Computed values

formula  system  method  remark  solution energy (taking up bixbyite In2O3 and giving off monoclinic HfO2) [eV per In]  change on doping in the vacuum-level step (face near the dopants minus far face) [eV]
unsupported 6-cation-layer HfO$_2$ ($\bar{1}$11) slab cleaved from the monoclinic P21/c phase  bare slab, 2 In_Hf + 1 V_O per 44 Å² cell, In in the topmost cation layer  LDA on r2SCAN+rVV10 geometries  not checked against measurements  0.038  -0.56